DFT results

r²SCAN with HSE06's shift predicts that Hf0.88Al0.12O0.776N0.776 glass (remark: a learned potential made the glass) has a calculated optical band gap Eg from the Tauc plot of 3.35 eV and an index of refraction at 633 nm of 2.429.

a learned potential gives Ge22Si19Te59 glass a density ρ of 4.671 g/cm3, an atomic number density ρ0 of 29.12 atoms/nm³ and an average coordination number Z of 2.846.